Cu3Tb3Sb4 [I-43d, #220] by DFT-r2SCAN -> volumetric mass density 8.77 g/cc, decomposition energy (negative if stable) -5 meV atom⁻¹
CaTiTa3V2Co2Ru4Sb7 [R3m] by DFT-r2SCAN -> volumetric mass density 8.95 g/cc, decomposition energy (negative if stable) 31 meV atom⁻¹, crystal binding energy relative to isolated atoms 5.09 eV per atom
ε-Cu15Si4 by DFT-r2SCAN -> volumetric mass density 7.97 g/cc, decomposition energy (negative if stable) 2 meV atom⁻¹, crystal binding energy relative to isolated atoms 4.14 eV per atom, total DOS at the Fermi energy 0.20 per eV per atom; vs lab value: density 7.78 g/cm³ (cubic)
ScYTe2Se2 [P-1, #2] by DFT-r2SCAN -> volumetric mass density 5.42 g/cc, decomposition energy (negative if stable) 78 meV atom⁻¹, crystal binding energy relative to isolated atoms 4.48 eV per atom
La3Sb2Te3 [I4/mmm] by r2SCAN+rVV10 -> volumetric mass density 6.50 g/cc, decomposition energy (negative if stable) 25 meV atom⁻¹, crystal binding energy relative to isolated atoms 4.83 eV per atom, total DOS at the Fermi energy 0.19 per eV per atom
Ca2BiO [I4/mcm] by rev-vdW-DF2 -> volumetric mass density 5.14 g/cc, decomposition energy (negative if stable) 92 meV atom⁻¹, total DOS at the Fermi energy 0.12 per eV per atom
CaLaTiWO6 [Pc] by r2SCAN+U -> volumetric mass density 6.83 g/cc, decomposition energy (negative if stable) 83 meV atom⁻¹
Zn3CdMg2Sr3Sb6 [P3m1, #156] by DFT-r2SCAN -> volumetric mass density 5.18 g/cc, decomposition energy (negative if stable) 13 meV atom⁻¹, crystal binding energy relative to isolated atoms 2.68 eV per atom
1T-SiTe2 [P-3m1] by rev-vdW-DF2 -> volumetric mass density 5.67 g/cc, decomposition energy (negative if stable) 77 meV atom⁻¹, total DOS at the Fermi energy 0.565 per eV per atom; vs lab value: SiTe2 (phase not stated): density 4.39 g/cm³
Sm2O4 [P-3m1, #164] by DFT-r2SCAN -> volumetric mass density 6.88 g/cc, decomposition energy (negative if stable) 125 meV atom⁻¹
Be2Mn3O8 [R-3m] by r2SCAN+U -> volumetric mass density 4.54 g/cc, decomposition energy (negative if stable) 127 meV atom⁻¹
ErWB4 [Pbam] by DFT-r2SCAN -> volumetric mass density 10.47 g/cc, decomposition energy (negative if stable) -50 meV atom⁻¹
Ga2YLaO6 [R3, #146] by DFT-r2SCAN -> volumetric mass density 6.69 g/cc, decomposition energy (negative if stable) 61 meV atom⁻¹, crystal binding energy relative to isolated atoms 6.02 eV per atom
LiCo2Ga3 [P-3m1] by DFT-r2SCAN -> volumetric mass density 7.71 g/cc, decomposition energy (negative if stable) 58 meV atom⁻¹, crystal binding energy relative to isolated atoms 3.45 eV per atom, total DOS at the Fermi energy 0.49 per eV per atom
CuBe3GaO5 [P3m1] by DFT-r2SCAN -> volumetric mass density 4.74 g/cc, decomposition energy (negative if stable) 49 meV atom⁻¹, crystal binding energy relative to isolated atoms 5.55 eV per atom
TaSc4N5 [Immm, #71] by DFT-r2SCAN -> volumetric mass density 6.47 g/cc, decomposition energy (negative if stable) 37 meV atom⁻¹, crystal binding energy relative to isolated atoms 6.83 eV per atom, total DOS at the Fermi energy 0.17 per eV per atom